First-principles data

HISS predicts that Sr on Hf's site next to interstitial H in monoclinic HfO2 [P21/c] (net spin 1 μB at charge +2 and 0 μB at charge +1, in a metastable form at charge +1) (remark: the host itself traps this carrier about as well; this method missed its lab check) has a (+1/+2) double donor level above the valence band of 0.88 eV and a (+1/+2) double donor level below the conduction band of 5.70 eV.
ωB97M-V//ωB97X-D3(BJ) gives electron-impact dissociative attachment of MoCl4Br gas forming MoCl4 and Br⁻ (remark: not checked against measurements) a thermochemical reaction threshold ΔE(0 K) of -2.23 eV.